When the neutral point defect Sb(Se) (site 1 of 4) in TlSbSe₂ [P1] (32-atom cell, chemical potentials of the pure elements) is calculated with SCAN+rVV10 (remark: doubtful: it includes the strain energy of another functional's geometry), the defect formation energy is 1.46 eV.

When the point defect Ni(Mg) in post-perovskite MgGeO₃ (site fraction 1/6) is calculated with PBEsol+DMFT, the largest lasting moment of a d shell in the paramagnet is 1.872 μB and the largest instantaneous moment of a d shell is 1.907 μB.